Calculated properties

With rMS-RPBEl, we obtain for N2 O1 Ti6 (P-31m, #162) a volume of 12.4 Å³/atom.

With r2SCAN, we obtain for Ge1 Si3 Ta1 W1 (P4mm, #99) a volume of 14.3 Å³/atom.

With revM06, we obtain for GaAl3AsSb3 (P3m1) (+2.4% uniaxial strain along [0001]) a volume of 27.6 Å³/atom.

With GFN1-xTB (tight binding), we obtain for Ge2 Si1 (P3m1, #156) (-2.25% biaxial strain in the (0001) plane) a volume of 22.8 Å³/atom.

With HSE06+D3(BJ), we obtain for As1 Ge1 (C2/m, #12) a volume of 22.8 Å³/atom.

With PET-OMat-S (machine-learned potential), we obtain for Au2Zn (Cmc21) a volume of 17.3 Å³/atom.

Calculations on B2 Li1 Mg2 N4 Na1 (C222, #21) with PBEsol yield a volume of 13.6 Å³/atom.

With r2SCAN+rVV10, we obtain for S6 Se1 Sn4 Te1 (Cm, #8) a volume of 25.3 Å³/atom.